{"compound": "diffusion of the pair of substitutional C and a vacancy on N sites along the Σ5 (310)[001] symmetric tilt grain boundary in rock-salt TiN", "method": "DFT-PBEsol", "remark": "not checked against measurements", "segregation energy from the same defect in bulk TiN (negative if bound) [eV]": -0.47}